NbMoO4 (C2/m), biaxial ε_∥ = +1.2%, (010) plane by DFT (PBEsol) → mean density of states in a window of roughly ±0.4 eV centred on E_F 0.315 states/eV per atom, ΔE vs. the undeformed cell 4.027 meV/atom, average in-plane normal stress (+ tensile, − compressive) 5.244 GPa
MnNiP (P-62m), biaxial ε_∥ = +0.8%, (11-20) plane by DFT (PBEsol) → strain perpendicular to the (11-20) plane -0.715 %